First-principles data

- Ba₅Sb₃O (I4/mcm): r²SCAN+rVV10 energy above hull 15 meV/atom, cohesive energy 4.15 eV/atom, density 5.35 g/cm³, formation energy with spin-orbit coupling -1.673 eV/atom
- HfHSBr (R3m): r²SCAN+rVV10 electron density of states mass 3.4 m_e, effective density of conduction states at 300 K 1.6e+20 per cm³, distance to the next conduction band 0.33 eV, hole mass 0.98 m_e, hole density of states mass 3.7 m_e, effective density of valence states at 300 K 1.8e+20 per cm³
- Am₄CmN₅ (I4/m): r2SCAN volume 15.7 Å³ per atom
- Y₂CuGe₂O₈ (Cm): HSE06 sizes of the largest moments within atomic spheres (Cu) 0.73 μB